First-principles data

LiMgAs (F-43m), (110) surface by r2SCAN => E_vac − E_VBM 4.74 eV
Ba2GaSbO6 (Fm-3m) by HSE06 => mean atomic volume 13.0 Å³/atom
La3Sc2Al2BO12 (I41/acd) by HSE06 => mean atomic volume 12.3 Å³/atom
Zr5HgC4 (P-3m1) by r2SCAN => mass density 7.71 g/cm^3, formation energy ΔEcp relative to the most competing phases 38 meV atom⁻¹, cohesive energy Ec 6.80 eV/atom, D(EF) 0.29 per eV per atom
Li2SrO2 (P-3m1) by r²SCAN+rVV10 => modulus of rigidity 56 GPa, Young's modulus of elasticity 138 GPa
Zr13Pd11Cu2Pb13 (R3), neutral vacant Zr site (Vac_Zr), Zr-rich by r2SCAN => formation energy 0.76 eV
Ag16Mg7SnGe8Se32 (P-4) by HSEsol => computed band gap with SOC 0.85 eV, mass density 5.23 g/cm^3, formation energy ΔEcp relative to the most competing phases 21 meV atom⁻¹
Pt3B (P6322), (10-10) surface plane by RPBE => surface energy 1.23 J/m²